Computed values

r2SCAN meta-GGA predicts that copper substituting for aluminum in AlAs (most favourable atomic arrangement for each defect charge) (remark: not checked against measurements) has a (−1/−2) defect level above the top of the valence band of 0.97 eV, a pressure dependence of the (-1/-2) level above E$_V$, d(E$_T$ − E$_V$)/dP of 8 meV/GPa and a pressure coefficient of E$_C$ − ε(-1/-2) of -28 meV/GPa.
r2SCAN meta-GGA predicts that a Zn atom (bonded to 5 O; 3.51 Å from the defect) at an O vacancy with one H 2.8 Å away (charge -1; as H on metal; the missing O was bonded to 1 In, 1 Ga and 2 Zn; the metals nearest to the vacant site are Ga at 1.5 Å, In at 1.8 Å, Zn at 2.7 Å, Zn at 2.9 Å and Zn at 3.0 Å) in amorphous 3:1:2 indium-gallium-zinc oxide (remark: such values missed their lab check; a learned potential made the glass; it may ionize in a larger cell; metals trap two of the electrons, and in HSE06 such forms are almost never as stable as charge +1) has a ⁶⁷Zn quadrupole coupling C_Q (eQV_zz/h) of -19.9 MHz and an asymmetry parameter η of the electric field gradient tensor of 0.69.
optB88-vdW//rev-vdW-DF2 gives the elementary step CH$_3$CH$_2$CH$_2$CH* → CH$_3$CH$_2$CH$_2$C* + H* on Si-terminated MoSi$_2$(10$\bar{1}$1) (hexagonal phase) (remark: the same calculation in rev-vdW-DF2 missed its lab check) a forward barrier E$_a$,fwd, referenced to the adsorbed reactant of 0.82 eV.
r2SCAN meta-GGA predicts that In segregant at the Ti-terminated Ru(0001)/TiN(111) coincidence interface (solute coverage 1 atom per 1.01 nm², 16:13 coincidence cell, 13.9° rotation, TiN strained 0.3% and 0.3%) (remark: not checked against measurements; an idealized interface, with no sites tried inside the TiN) has an impurity segregation energy from substitutional solution in bulk ruthenium, energetically most favourable site (negative if bound) of -0.73 eV.
HSE06 hybrid DFT gives tin substituting for silicon paired with germanium substituting for silicon in α-quartz SiO$_2$ (P3$_2$21) (charge -1, spin 1/2, about C1 symmetry, nucleus: O with 1 Si at 1.61 Å and 1 Ge at 1.75 Å, 3.33 Å from the atom with the most spin) (remark: a lower, rearranged state exists) a ¹⁷O isotropic hyperfine coupling constant of -35.2 MHz, a ¹⁷O dipolar hyperfine coupling T (A∥ = a$_{iso}$ + 2T) of -1.89 MHz, a ¹⁷O quadrupolar coupling constant C$_Q$ of -6.42 MHz, a η$_Q$ of 0.32, an atomic spin population (Voronoi partitioning) of 0.035 electrons and a spin-up minus spin-down s occupation in the atom's PAW sphere of 0.004 electrons.
r2SCAN meta-GGA gives an extra Ni atom in organosilicate glass (SiCOH) with CH2 as a quarter of its bridges (charge +1, mean over cells' lowest sites) (remark: the glass is a bond-switching model) a Bader charge of Ni of 0.74 e and a N↑ − N↓ of 1 μ_B.
LAK on r2SCAN geometries predicts that an O atom (of a hydroxyl; neighbours Ga at 1.92 Å (which has 5 O), Ga at 1.94 Å (4 O); H at 0.988 Å; 0.99 Å from the defect) at an O vacancy holding two H (charge +2; as one H on metal and a hydroxyl; the missing O was bonded to 3 Ga; nearest metals Ga at 1.9 Å, Ga at 2.0 Å, Ga at 2.1 Å, Zn at 3.0 Å and Ga at 3.1 Å) in amorphous Ga-Zn-O with Ga:Zn = 5:1 (remark: such values missed their lab check; a learned potential made the glass) has a ¹⁷O NMR quadrupolar coupling parameter C_Q of 6.70 MHz and an asymmetry parameter η of the electric field gradient tensor of 0.59.
LAK on r2SCAN geometries gives an In atom (bonded to 5 O at 2.09 to 2.33 Å) in amorphous In-Ga-O with In:Ga = 2:1 (quenched, defect-free, sample ID 4) (remark: such values missed their lab check, which had only other elements; a learned potential made the glass) a ¹¹⁵In quadrupolar coupling constant C_Q of 386 MHz.